At the r2SCAN+rVV10 level, S adsorbed on clean Cu(111), coverage 1.5 nm⁻² (0.66 nm² cell) (remark: from a provisional projection) shows an ICOHP averaged over the bonds from added S in a face-centred cubic (fcc) hollow to its 3 Cu neighbours of -2.35 eV and an average S-Cu bond order (ICOBI) for added S at an fcc hollow site bonded to 3 Cu of 0.35.